{"formula": "Fe4Pd5", "sg": "I4/mmm", "case": "(100) surface, 8.0 Å film", "xc": "r2SCAN", "DOS near EF (about ±0.2 eV) [states/eV per atom]": 0.804, "spin polarisation near the Fermi level [%]": -72.87, "largest local spin magnetic moment μ_spin [Bohr magnetons]": 3.333}
{"formula": "NiRb2S2", "sg": "Immm", "xc": "BLYP", "formation enthalpy [eV/atom]": -0.9}